Calculated properties

r²SCAN with half a core hole predicts that the mean spectrum of 8 random O atoms in non-crystalline In-Zn oxide of metal composition In:Zn = 1:5 (no defects, quench #4, broadening = 1 eV, energy calibrated to expt. ZnO peak) (remark: such values missed their lab check; a learned potential made the glass) has an O K-edge XANES onset energy at σ = 0.25 Mb of 531.59 eV, an E_centroid (O K-edge XAS, 528–548 eV) of 538.88 eV, a X-ray absorption peak energy Ep (O K edge, 1st of 2 peaks) of 535.2 eV and a position of the 2nd of 2 oxygen K-edge absorption peaks of 538.2 eV.

r²SCAN with a full core hole predicts that the O atom (of those within 4 Å) whose 1s level changes most at an O vacancy (charge +2) in non-crystalline Ga-Zn oxide of metal composition Ga:Zn = 2:1 (remark: such values missed their lab check; a learned potential made the glass; some sites include a lasting rearrangement of the glass) has a mean O K-edge absorption onset over the 9 sites bonded to 3 Ga (cross-section threshold 0.25 Mb, 1 eV broadening, calibrated to the measured ZnO peak) of 532.73 eV, a mean O K-edge onset energy of the 3 sites coordinated by 3 Ga and 1 Zn (at a cross section of 0.25 Mb, 1 eV broadening, aligned to the experimental ZnO peak) of 532.72 eV, a mean O K-edge onset energy of the 3 sites coordinated by 1 Ga and 3 Zn (at a cross section of 0.25 Mb, 1 eV broadening, aligned to the experimental ZnO peak) of 532.28 eV, a normalized first moment of the O K-edge absorption spectrum over 528–548 eV (1 eV broadening, calibrated to the measured ZnO peak, 34-site average) of 538.69 eV, a normalized first moment of the O K-edge XAS over 528–548 eV (1 eV broadening, energy axis aligned to the experimental ZnO peak, lowest of 34 sites) of 538.36 eV and a highest O K-edge XAS centroid among 34 sites (528–548 eV window, 1 eV broadening, aligned to the experimental peak of ZnO) of 539.14 eV.

LAK with a full core hole on r²SCAN geometries predicts that an O atom (neighbours Ga at 1.90 Å (which has 6 O), Ga at 2.00 Å (6 O), In at 2.14 Å (5 O)) in a-InGaZnO (In:Ga:Zn = 1:4:1) (no defects, quench #2, broadening = 1 eV, energy calibrated to expt. ZnO peak) (remark: such values missed their lab check; a learned potential made the glass) has an O K-edge XANES onset energy at σ = 0.25 Mb of 531.96 eV, an E_centroid (O K-edge XAS, 528–548 eV) of 538.85 eV, a X-ray absorption peak energy Ep (O K edge, 1st of 3 peaks) of 534.9 eV, a position of the 2nd of 3 oxygen K-edge absorption peaks of 539.3 eV and an energy of the 3rd of 3 peaks in the O K-edge XAS spectrum of 544.8 eV.

LAK with a full core hole on r²SCAN geometries gives an O atom (of a hydroxyl; neighbours Ga at 2.07 Å (which has 5 O), In at 2.24 Å (6 O), In at 2.26 Å (6 O); H at 0.978 Å; 0.98 Å from the defect) at interstitial H (charge +1; as a hydroxyl; nearest metals In at 2.4 Å, Ga at 2.5 Å, In at 2.6 Å, Ga at 3.0 Å and Ga at 3.4 Å) in non-crystalline In-Ga oxide of metal composition In:Ga = 1:5 (1 eV smearing, energy calibration from the experimental ZnO peak position) (remark: such values missed their lab check; a learned potential made the glass) an O K-edge XANES onset energy at σ = 0.25 Mb of 533.87 eV, an E_centroid (O K-edge XAS, 528–548 eV) of 539.52 eV, a X-ray absorption peak energy Ep (O K edge, 1st of 3 peaks) of 535.8 eV, a position of the 2nd of 3 oxygen K-edge absorption peaks of 539.3 eV and an energy of the 3rd of 3 peaks in the O K-edge XAS spectrum of 542.2 eV.

LAK with a full core hole on r²SCAN geometries predicts that an O atom (neighbours Ga at 1.75 Å (which has 3 O), Ga at 1.90 Å (4 O), Zn at 1.96 Å (4 O); 2.95 Å from the defect) at an O vacancy (charge +2; the missing O was bonded to 2 In and 1 Ga; nearest metals In at 2.4 Å, Ga at 2.5 Å, In at 2.6 Å, Ga at 3.2 Å and In at 3.4 Å) in InGaZnO4 (amorphous, low density, 5.24 g/cm³) (1 eV smearing, energy calibration from the experimental ZnO peak position) (remark: such values missed their lab check; a learned potential made the glass) has an O K-edge XANES onset energy at σ = 0.25 Mb of 531.05 eV, an E_centroid (O K-edge XAS, 528–548 eV) of 538.60 eV, a X-ray absorption peak energy Ep (O K edge, 1st of 3 peaks) of 531.6 eV, a position of the 2nd of 3 oxygen K-edge absorption peaks of 533.1 eV and an energy of the 3rd of 3 peaks in the O K-edge XAS spectrum of 537.4 eV.

r²SCAN with half a core hole predicts that a random O atom in a-InGaZnO (In:Ga:Zn = 1:2:1) (defectless) (remark: such values missed their lab check; a learned potential made the glass) has a mean O K-edge onset energy of the 7 sites coordinated by 2 In and 1 Ga (at a cross section of 0.25 Mb, 1 eV broadening, aligned to the experimental ZnO peak) of 531.77 eV, a mean O K-edge absorption onset over the 6 sites bonded to 2 In, 1 Ga and 1 Zn (cross-section threshold 0.25 Mb, 1 eV broadening, calibrated to the measured ZnO peak) of 532.04 eV, a mean O K-edge onset energy of the 14 sites coordinated by 1 In and 2 Ga (at a cross section of 0.25 Mb, 1 eV broadening, aligned to the experimental ZnO peak) of 532.39 eV, a mean O K-edge absorption onset over the 4 sites bonded to 1 In, 2 Ga and 1 Zn (cross-section threshold 0.25 Mb, 1 eV broadening, calibrated to the measured ZnO peak) of 532.68 eV, a mean O K-edge absorption onset over the 8 sites bonded to 1 In, 1 Ga and 1 Zn (cross-section threshold 0.25 Mb, 1 eV broadening, calibrated to the measured ZnO peak) of 531.83 eV and a mean O K-edge absorption onset over the 4 sites bonded to 1 In, 1 Ga and 2 Zn (cross-section threshold 0.25 Mb, 1 eV broadening, calibrated to the measured ZnO peak) of 532.29 eV.

r²SCAN with half a core hole predicts that an O atom (neighbours In at 2.14 Å (which has 6 O), In at 2.16 Å (6 O), In at 2.17 Å (5 O), In at 2.21 Å (5 O); 3.04 Å from the defect) at an O vacancy (charge 0; the missing O was bonded to 3 In; nearest metals In at 2.3 Å, In at 2.3 Å, In at 2.4 Å, In at 2.8 Å and In at 3.2 Å) in amorphous In-Zn oxide (In:Zn = 5:1) (1 eV broadening, energy scale calibrated to ZnO's measured peak) (remark: such values missed their lab check; a learned potential made the glass) has an O K-edge XANES onset energy at σ = 0.25 Mb of 531.29 eV, an E_centroid (O K-edge XAS, 528–548 eV) of 538.60 eV, a X-ray absorption peak energy Ep (O K edge, 1st of 3 peaks) of 533.7 eV, a position of the 2nd of 3 oxygen K-edge absorption peaks of 537.4 eV and an energy of the 3rd of 3 peaks in the O K-edge XAS spectrum of 540.7 eV.

LAK with a full core hole on r²SCAN geometries gives an O atom (neighbours Ga at 1.85 Å (which has 4 O), In at 2.19 Å (5 O), In at 2.20 Å (6 O), In at 2.39 Å (6 O); 2.52 Å from the defect) at an O vacancy (charge +2; the missing O was bonded to 3 In; nearest metals In at 1.8 Å, In at 2.1 Å, In at 2.5 Å, In at 3.3 Å and Ga at 3.3 Å) in amorphous In-Ga oxide (In:Ga = 2:1) (1 eV broadening, energy scale calibrated to ZnO's measured peak) (remark: such values missed their lab check; a learned potential made the glass; includes a lasting rearrangement of the glass) an O K-edge XANES onset energy at σ = 0.25 Mb of 531.99 eV, an E_centroid (O K-edge XAS, 528–548 eV) of 538.48 eV, a X-ray absorption peak energy Ep (O K edge, 1st of 4 peaks) of 533.3 eV, a position of the 2nd of 4 oxygen K-edge absorption peaks of 538.5 eV, an energy of the 3rd of 4 peaks in the O K-edge XAS spectrum of 541.5 eV and an E_peak (O K-edge XAS, peak 4 of 4) of 546.9 eV.

r²SCAN with a full core hole predicts that an O atom (of a hydroxyl; neighbours Ga at 1.89 Å (which has 4 O), Ga at 2.11 Å (5 O); H at 0.971 Å; 0.97 Å from the defect) at interstitial H (charge +1; as a hydroxyl; nearest metals Ga at 2.4 Å, Ga at 2.5 Å, Ga at 3.2 Å, Ga at 3.2 Å and In at 3.5 Å) in amorphous In-Ga-Zn oxide (In:Ga:Zn = 2:3:1) (1 eV broadening, energy scale calibrated to ZnO's measured peak) (remark: such values missed their lab check; a learned potential made the glass; includes a lasting rearrangement of the glass) has an O K-edge XANES onset energy at σ = 0.25 Mb of 534.02 eV, an E_centroid (O K-edge XAS, 528–548 eV) of 539.23 eV and an O K-edge absorption peak energy (single peak) of 536.5 eV.

r²SCAN with a full core hole predicts that an O atom (neighbours Ga at 1.87 Å (which has 4 O), Ga at 1.91 Å (4 O), Ga at 1.93 Å (4 O)) in amorphous In-Ga oxide (In:Ga = 1:2) (defect-free, quenched sample 2, 1 eV broadening, energy scale calibrated to ZnO's measured peak) (remark: such values missed their lab check; a learned potential made the glass) has an O K-edge XANES onset energy at σ = 0.25 Mb of 533.06 eV, an E_centroid (O K-edge XAS, 528–548 eV) of 538.67 eV, a X-ray absorption peak energy Ep (O K edge, 1st of 2 peaks) of 534.9 eV and a position of the 2nd of 2 oxygen K-edge absorption peaks of 538.4 eV.

r²SCAN with half a core hole predicts that the mean spectrum of 8 random O atoms in a-InGaZnO (In:Ga:Zn = 3:2:1) (no defects, quench #3, broadening = 1 eV, energy calibrated to expt. ZnO peak) (remark: such values missed their lab check; a learned potential made the glass) has an O K-edge XANES onset energy at σ = 0.25 Mb of 531.99 eV, an E_centroid (O K-edge XAS, 528–548 eV) of 538.87 eV, a X-ray absorption peak energy Ep (O K edge, 1st of 2 peaks) of 534.2 eV and a position of the 2nd of 2 oxygen K-edge absorption peaks of 538.8 eV.

LAK with a full core hole on r²SCAN geometries predicts that an O atom (neighbours In at 2.04 Å (which has 5 O), In at 2.10 Å (6 O), In at 2.11 Å (6 O)) in amorphous In-Ga oxide (In:Ga = 1:1) (defect-free, quenched sample 5, 1 eV broadening, energy scale calibrated to ZnO's measured peak) (remark: such values missed their lab check; a learned potential made the glass) has an O K-edge XANES onset energy at σ = 0.25 Mb of 531.63 eV, an E_centroid (O K-edge XAS, 528–548 eV) of 538.35 eV, a X-ray absorption peak energy Ep (O K edge, 1st of 3 peaks) of 533.3 eV, a position of the 2nd of 3 oxygen K-edge absorption peaks of 537.9 eV and an energy of the 3rd of 3 peaks in the O K-edge XAS spectrum of 546.1 eV.

LAK with a full core hole on r²SCAN geometries gives an O atom (neighbours In at 2.02 Å (which has 4 O), In at 2.08 Å (5 O), In at 2.32 Å (6 O), In at 2.44 Å (6 O); 2.48 Å from the defect) at an O vacancy (charge +2; the missing O was bonded to 3 In; nearest metals In at 2.3 Å, In at 2.3 Å, In at 2.4 Å, Zn at 3.1 Å and In at 3.6 Å) in non-crystalline In-Zn oxide of metal composition In:Zn = 2:1 (1 eV smearing, energy calibration from the experimental ZnO peak position) (remark: such values missed their lab check; a learned potential made the glass) an O K-edge XANES onset energy at σ = 0.25 Mb of 530.43 eV, an E_centroid (O K-edge XAS, 528–548 eV) of 538.08 eV, a X-ray absorption peak energy Ep (O K edge, 1st of 3 peaks) of 530.7 eV, a position of the 2nd of 3 oxygen K-edge absorption peaks of 534.0 eV and an energy of the 3rd of 3 peaks in the O K-edge XAS spectrum of 538.4 eV.

r²SCAN with half a core hole predicts that an O atom (neighbours In at 2.12 Å (which has 6 O), In at 2.13 Å (6 O), In at 2.21 Å (6 O), In at 2.26 Å (6 O)) in a-InGaZnO (In:Ga:Zn = 2:1:3) (no defects, quench #7, broadening = 1 eV, energy calibrated to expt. ZnO peak) (remark: such values missed their lab check; a learned potential made the glass) has an O K-edge XANES onset energy at σ = 0.25 Mb of 531.63 eV, an E_centroid (O K-edge XAS, 528–548 eV) of 538.25 eV, a X-ray absorption peak energy Ep (O K edge, 1st of 3 peaks) of 533.7 eV, a position of the 2nd of 3 oxygen K-edge absorption peaks of 537.8 eV and an energy of the 3rd of 3 peaks in the O K-edge XAS spectrum of 540.2 eV.

r²SCAN with half a core hole predicts that the mean spectrum of 8 random O atoms in non-crystalline Ga-Zn oxide of metal composition Ga:Zn = 1:1 (no defects, quench #5, broadening = 1 eV, energy calibrated to expt. ZnO peak) (remark: such values missed their lab check; a learned potential made the glass) has an O K-edge XANES onset energy at σ = 0.25 Mb of 532.48 eV, an E_centroid (O K-edge XAS, 528–548 eV) of 539.17 eV and an O K-edge absorption peak energy (single peak) of 537.3 eV.

r²SCAN with a full core hole predicts that an O atom (neighbours Zn at 1.93 Å (which has 4 O), Zn at 1.96 Å (4 O), In at 2.16 Å (6 O), Zn at 2.28 Å (5 O); 3.98 Å from the defect) at an O vacancy (charge 0; the missing O was bonded to 1 In and 3 Zn; nearest metals Zn at 1.5 Å, Zn at 1.7 Å, Zn at 1.8 Å, In at 2.8 Å and In at 2.9 Å) in non-crystalline In-Zn oxide of metal composition In:Zn = 1:2 (1 eV smearing, energy calibration from the experimental ZnO peak position) (remark: such values missed their lab check; a learned potential made the glass) has an O K-edge XANES onset energy at σ = 0.25 Mb of 531.85 eV, an E_centroid (O K-edge XAS, 528–548 eV) of 538.41 eV and an O K-edge absorption peak energy (single peak) of 534.6 eV.